## a-InGaZnO4 model prepared by cooling at 270 K/ps, Zn atom (with a share of the trapped electrons; neighbours O at 1.89 and 1.94 Å; nearest metal Ga at 2.54 Å; 1.62 Å from the defect) at an O vacancy (charge 0; the missing O was bonded to 2 Ga and 1 Zn; nearest metals Zn at 1.6 Å, Ga at 1.8 Å, Ga at 1.8 Å, Zn at 3.2 Å and In at 3.4 Å)
r2SCAN meta-GGA results
remark: not checked against measurements; a learned potential made the glass; with the core hole its sign may differ
initial-state Zn 1s binding-energy shift (relative to its element's mean in the defect-free film): 1.74 eV
initial-state Zn 1s binding-energy shift (relative to the same atom without the defect): 0.92 eV